DFT results

Calculations on GaAl3SrBaO8 [P3] with PBEsol yield an orientationally averaged effective hole mass (harmonic average) of 2.177 mₑ, a GH of 46.88 GPa, a Young's modulus E in the Hill approximation of 121.9 GPa, a Γ-point frequency of the computational cell's topmost phonon branch of 908.6 cm-1, a Voigt-Reuss-Hill Poisson ratio ν_VRH of 0.300 and a polycrystalline longitudinal sound velocity of 6.139 km/s. With GAM, we obtain for PdCuGa2 [Fm-3m] a density of states within about 0.2 eV of the Fermi energy of 0.210 states/eV per atom, a mean Fermi velocity ⟨vF⟩ of 11.92 10⁵ m/s, a polarization-averaged intraband plasma energy of 7.352 eV and a bulk resistivity × MFP, directional mean of 11.08 10⁻¹⁶ Ω m².